First-principles data

r²SCAN gives NbTaNa2O6 (space group Fm-3m) (under uniaxial strain of +2% in the [110] direction) a cell volume per atom of 12.4 Å^3/atom.

HSE06@PBE predicts that Ge5Si3 (space group Pmm2) (-1.5% uniaxial strain along [100]) (remark: doubtful: the k-points may have missed a band edge, or a crossing of bands) has a theoretical bandgap energy of 1.00 eV.

r²SCAN gives GaInNAs (space group I212121) a cell volume per atom of 18.7 Å^3/atom.

PW91 gives AuGd2Sb4 (space group P-4m2) a net magnetic moment μ of 2.03 μB/atom.

revPBE+D3 predicts that GeSi3O8 (space group P-4m2) (remark: doubtful: it includes the strain energy of another functional's geometry) has a formation energy of -2.08 eV/atom.

SevenNet-0 (machine-learned potential) gives AlIn2N3 (space group Cmc21) ((100) biaxial strain, ε = +0.75%) a cell volume per atom of 14.2 Å^3/atom.

GGA-PBE gives La2NiIn8 (space group P4/mmm) a net magnetic moment μ of 0.00 μB/atom.

GGA-PBE predicts that PtNiSi2 (space group Pmc21) (+1% uniaxial strain along [010]) has a cell volume per atom of 13.8 Å^3/atom.